DFT results

Compound	Case	Theory	Remark	Combined contribution of all germanium atoms to the net spin magnetisation [electrons]	Combined contribution of all silicon atoms to the net spin magnetisation [electrons]	Combined contribution of all tellurium atoms to the net spin magnetisation [electrons]
Si-I	germanium–tellurium complex (Ge_Si–Te_Si), charge +1, spin 1/2, about C3v symmetry	HSE06	probably depends on the cell's size; sensitive to the k-mesh	0.09	0.89	0.01